r2SCAN meta-GGA gives a P_O center (site 1 of 2) in rhombohedral YInO3 (R32) (substituted fraction x = 1/18) a calculated ε(lowest unoccupied) − ε(highest occupied) of 0.716 eV.
PBE+D3 gives a Sb_S center (next to 4 Zn) in orthorhombic HgZn3S2Se2 (Amm2) (25% Sb doping) a calculated ε(lowest unoccupied) − ε(highest occupied) of 0.000 eV.
DFT (PBE) gives a Te_As center (site 3 of 4) in rhombohedral GaIn3As4 (R3m) (substituted fraction x = 1/16) a calculated ε(lowest unoccupied) − ε(highest occupied) of 0.000 eV.
DFT-LDA predicts that a neutral Bi-on-Se antisite (site 3 of 3) in nevskite (BiSe) (P-3m1) (36-atom cell) has a calculated ε(lowest unoccupied) − ε(highest occupied) of 0.000 eV.
HSE06 hybrid DFT predicts that a Ni_Y⁰ center in half-Heusler YNiBi (F-43m) (24-atom supercell) (remark: doubtful: the step to a band edge, which was taken from another method's bands, may not hold here) has a calculated ε(lowest unoccupied) − ε(highest occupied) of 0.000 eV.
HSE06 hybrid DFT predicts that a Ga_In⁰ center (site 1 of 4) in trigonal In2GaSbAs2 (P3m1) (48-atom supercell) has a calculated ε(lowest unoccupied) − ε(highest occupied) of 0.000 eV.
PBE+D3(BJ) gives an As_Se center (site 2 of 3) in trigonal ZrSnSSe3 (P3m1) (-1% biaxial strain in the (0001) plane, 1/12 doping) a calculated ε(lowest unoccupied) − ε(highest occupied) of 0.000 eV.
PBE+D3(BJ) predicts that triclinic Sb4SeTe5 (P1) has a calculated ε(lowest unoccupied) − ε(highest occupied) of 0.080 eV.
DFT (PBEsol) predicts that a Sb_Ga⁰ center (site 1 of 2) in tetragonal InGa3Sb4 (P-4m2) (32-atom supercell) has a calculated ε(lowest unoccupied) − ε(highest occupied) of 0.000 eV.
DFT (PBEsol) gives a sheet of HfTe5 (remark: doubtful: the k-points may have missed a band edge, or a crossing of bands) a calculated ε(lowest unoccupied) − ε(highest occupied) of 0.159 eV.
DFT-LDA predicts that a Sb_Se center in hexagonal InGaSSe (P-6m2) (substituted fraction x = 1/8) (remark: doubtful: the moment doesn't fit the electron count, so bands are partly filled on this k-mesh) has a calculated ε(lowest unoccupied) − ε(highest occupied) of 0.000 eV.
HSE06@PBE gives a Si_P⁰ center in chalcopyrite MgSiP2 (32-atom supercell) a calculated ε(lowest unoccupied) − ε(highest occupied) of 1.035 eV, a total spin magnetic moment of the cell of 1 μB and a highest spin moment of any atom of 0.191 μB.
DFT (PBE) predicts that a Br_S center (site 2 of 4) in trigonal WMoSe2S2 (P3m1) (substituted fraction x = 1/12) has a calculated ε(lowest unoccupied) − ε(highest occupied) of 0.000 eV.
DFT-LDA gives a H_i⁰ center in monoclinic Cu2GaAlO4 (C2/m) (biaxially strained by +2.4% in the (10-10) plane, cell of 32 atoms) a calculated ε(lowest unoccupied) − ε(highest occupied) of 0.000 eV.
vdW-DF-C09 predicts that a v_In⁰ center in beta-InSe (biaxially strained by +1.5% in the (0001) plane, cell of 32 atoms) has a calculated ε(lowest unoccupied) − ε(highest occupied) of 0.000 eV.
PBE+D3(BJ) gives a Sb_Se center (next to 3 In) in rhombohedral InGaSe2 (R3m) (7.14% Sb doping) a calculated ε(lowest unoccupied) − ε(highest occupied) of 0.000 eV.